| Formula | Functional | Remark | Activation barrier from the adsorbed reactant [eV] |
|---|---|---|---|
| dissociation of adsorbed CHCHCH into adsorbed C₂H₂ and CH on the Si-terminated NiSi₂(111) surface | optB88-vdW//rev-vdW-DF2 | the same calculation in rev-vdW-DF2 missed its lab check | 2.44 |
| the reaction PF* → F* + P* on Ni-terminated δ-Ni2Si(100) (axes b < a < c) | r²SCAN+rVV10//rev-vdW-DF2 | the same calculation in rev-vdW-DF2 missed its lab check | 0.70 |